Simulation summary

Q: What does DFT (r2SCAN) give for Ni substituting for Cu at the (112)[1-10] symmetric tilt grain boundary in θ-CuAl2 (1.21 solute atoms per nm²) (remark: not checked against measurements; may include another fault beside the boundary; a lower structure may exist)?
A: The segregation energy at the most favorable site relative to the corresponding bulk CuAl2 site, negative if segregating is -0.29 eV.